- alpha-Al2O3, La at the Al position paired with an O monovacancy (LaAl–VO), charge -1, spin 1/2, about C1 symmetry, nucleus: Al with 5 O at 1.87 to 2.06 Å, 2.96 Å from the atom with the most spin: r2SCAN on HSE06 geometries (remark: the isotropic part lacks core polarization) ²⁷Al Fermi contact coupling A_iso -56.7 MHz, b(²⁷Al) = (A∥ − A_iso)/2 1.93 MHz
- AlN, B at the Al position paired with Ge at the Al position (BAl–GeAl), charge 0, spin 1/2, about C1 symmetry, nucleus: Al with 4 N at 1.85 to 1.90 Å, 3.24 Å from the atom with the most spin: DD-PBE0 on HSE06 geometries (remark: this charge is never the stable one; the isotropic part lacks core polarization) ²⁷Al Fermi contact coupling A_iso 38.4 MHz, b(²⁷Al) = (A∥ − A_iso)/2 2.79 MHz